DFT results

| Compound | Symmetry | Case | Theory | Result |
|---|---|---|---|---|
| AlRuZr(10-10) slab | P-62m | 14.7 Å film | MS-B86bl | work function φ 3.8 eV |
| Mo4W5Ta | P4/mmm | - | PET-OMAD-S (machine-learned potential) | lowest zone-center optical phonon frequency (negative if imaginary) 52.04 cm⁻¹ |